Computed values

Formula & Symmetry & System & Theory & Result \\
\hline
orthorhombic NaTmYb2O4 & Cmmm, no. 65 & - & DFT (r2SCAN) & density 9.35 g/cm³; energy above competing phases 53 meV/atom; states at Fermi level 0.21 per eV per atom \\
trigonal ordered Cs0.5K1.5Se & P-3m1, no. 164 & - & hybrid DFT (HSE06) & computed least direct gap 2.88 eV \\
monoclinic ordered Mg0.25Zn0.75Te0.25S0.75 & Cm, no. 8 & - & hybrid DFT (HSE06) & computed least direct gap 2.89 eV \\
tetragonal TlAgSnTe4 & I-4, no. 82 & - & r²SCAN+rVV10 & shear modulus 14 GPa; Young's modulus 37 GPa \\
monoclinic Li2NiMnO4 & P2, no. 3 & - & r²SCAN+U & density 4.69 g/cm³; energy above competing phases 26 meV/atom \\
RbTl4Br5 & Immm & - & rev-vdW-DF2 & volume 37 Å³ per atom \\
monoclinic Cu3O4 & P2_1/c, no. 14 & - & hybrid DFT (HSE06) & density 5.85 g/cm³ \\
orthorhombic Cs3Pd6Se8 & Amm2, no. 38 & - & DFT-PBEsol & density 5.51 g/cm³; states at Fermi level 0.44 per eV per atom \\
monoclinic MgV2O2(PO4)2 & C2/m, no. 12 & - & r²SCAN+U & density 3.30 g/cm³ \\
monoclinic Sr2NiOsO6 & P2_1/c, no. 14 & - & DFT (r2SCAN) & largest atomic moment 1.71 μB; magnetisation 0.39 T; size of the spin polarisation at Fermi level 100 %; lead of parallel spins over the best other order 8 meV per magnetic atom \\
tetragonal Cu2ScInS4 & I-42m, no. 121 & - & hybrid DFT (HSE06) & computed least direct gap 2.19 eV \\
tetragonal lanthanum copper oxysulfide (LaCuOS) & P4/nmm, no. 129 & gap: HSE06, wavelength: 589, thickness: 500 & an independent-particle absorption spectrum (r²SCAN, shifted to HSE06's gap) & computed height of the onset of absorption above the band gap 0.12 eV; spread of the onset of absorption between polarisations 0.60 eV; absorption coefficient at 589 nm 0.00 per μm; limiting solar efficiency of a film 500 nm thick 4.5 %; refractive index at 589 nm 2.60; birefringence at 589 nm 0.142 \\